DFT results

When oxygen interstitial defect in a-In-Ga-O, In/Ga = 1/5 (at a site where it rests at charge 0 as a peroxide ion, with O bonded to Ga at 1.96 Å, Ga at 1.98 Å, and O bonded to In at 2.06 Å, In at 2.26 Å) is calculated with HSE06 (remark: a learned potential made the glass; not checked against measurements, and a related check on crystals missed; one site in one model), the transition level above valence band (0/-2) is 1.64 eV. When the reaction SiH2Cl* → SiHCl* + H* (decomposition of an adsorbed fragment; the group's H moves to a surface Ge atom that is bonded to its site, and its Si atom bonds to a surface Ge atom that is bonded to its site) at neighbouring atoms of two dimers in one row (Ge-SiH2Cl and Ge-Cl) on clean Ge(001)-(2×1) apart from the reaction site (A = 2.56 nm² per surface cell) is calculated with r²SCAN+rVV10 (remark: a state with two lone dangling bonds may have a lower, spin-polarized form), the length of the new H-Ge bond in the product is 1.55 Å and the length of the new Si-Ge bond in the product is 2.38 Å. When an isolated [110] nanowire with a diameter of 1.26 nm, made of Pt in No. 225 (23-atom repeat unit) is calculated with PBEsol (remark: not checked against measurements), the excess energy over the bulk crystal (0 K) is 0.621 eV/atom and the excess energy per nominal surface area (0 K) is 2.09 J/m². We ran r²SCAN+rVV10 on the reaction HfCl4 → HfCl3* + Cl* at a full inhibitor layer of acetic acid (bound by AcOH → C2H3O2* + ½ H2; 7.6 per nm²) on clean (0001) facet of Ru (A = 1.57 nm² per cell) (remark: the inhibitors move aside, over an unknown barrier) and found that its reacting Hf-Cl distance at the transition state is 3.26 Å and its reacting Cl-Ru distance at the transition state is 2.47 Å. We ran DD-PBE0 on HSE06 geometries on the (N_{O}–V_{O}) defect complex in sinoite (Si2N2O) (charge +2, spin 1/2, about Cs symmetry, nucleus: Si with 4 N at 1.68 to 1.75 Å, 1.68 Å from the atom with the most spin, mean of 2 alike) (remark: the isotropic part lacks core polarization) and found that its isotropic ²⁹Si hyperfine coupling a is 35.7 MHz and its axial ²⁹Si hyperfine coupling b (A∥ = a + 2b) is -1.04 MHz. We ran rev-vdW-DF2 on SiCl2SiCl3* dissociation to SiCl3* + SiCl2* on CoSi2(111)-Si and found that its Si-Si distance in the transition state (breaking bond) is 2.83 Å, its magnitude of the transition state's imaginary frequency (rigid slab) is 65 cm-1, its net Bader charge on the adsorbate in the transition state is -0.21 e and its zero-point correction to the forward barrier is -0.02 eV. We ran r2SCAN on P-doped Σ9 (114)[1-10] symmetric tilt grain boundary in bcc W (interstitial site of lowest energy, 1 impurity atom per 0.85 nm²) (remark: this method missed its lab check) and found that its segregation energy from a substitutional site in bulk W (negative if bound) is -3.01 eV. We ran r2SCAN on an O vacancy holding one H in amorphous In-Ga-Zn oxide (In:Ga:Zn = 5:1:6) (charge -1, with H bonded to Zn at 1.63 Å, Zn at 1.65 Å, In at 2.40 Å, and 2.45 Å from the nearest O) (remark: a learned potential made the glass; this method's wavenumbers just missed their lab check) and found that its highest harmonic wavenumber of H is 1645 cm-1 and its Bader charge of H is -0.45 e.